DFT results

Q: What does rev-vdW-DF2 give for the elementary step H₂O* + Br* ⟶ HBr* + OH* on Br-precovered Mo(110) at 6.2 Br per nm² (slab area 1.12 × 10⁻¹⁴ cm² per cell) (remark: this method missed its lab check on clean surfaces' barriers; the barrier may be too high, as the path starts above the reactants' lowest state; the saddle is mainly another motion than the bond's breaking)?
A: The activation barrier from the separately adsorbed reactants is 1.61 eV, the reverse activation barrier from the separately adsorbed products is 0.54 eV and the energy of the transition state less that on the clean surface, both relative to the gas is 0.59 eV.

Q: What does rev-vdW-DF2 give for the reaction Ru(EtCp)(dmpd)* + O* → Ru(CH3C(CH)CHC(CH2)CH3)(EtCp)* + OH* on Ru(0001) precovered with 5.0 O per nm² (1.59 nm² cell, dmpd: 2,4-dimethylpentadienyl) (remark: this method missed its lab check on clean surfaces' barriers)?
A: The activation barrier from the separately adsorbed reactants is 1.22 eV.

Task: estimate the rev-vdW-DF2 result for NH₃* + O* -> NH₂* + OH* on Rh (211) (remark: this method missed its lab check; a lower minimum lies just before the saddle).
Answer: activation barrier from the separately adsorbed reactants 0.75 eV

Q: What does optB88-vdW//rev-vdW-DF2 give for CH₃CH₂C(O)CHCHCHCH* + O* -> CH₃CHC(O)CHCHCHCH* + OH* on Ir (111) (remark: the same calculation in rev-vdW-DF2 missed its lab check; the barrier may be too low, as DFT didn't follow the whole path)?
A: The activation barrier from the separately adsorbed reactants is 0.89 eV.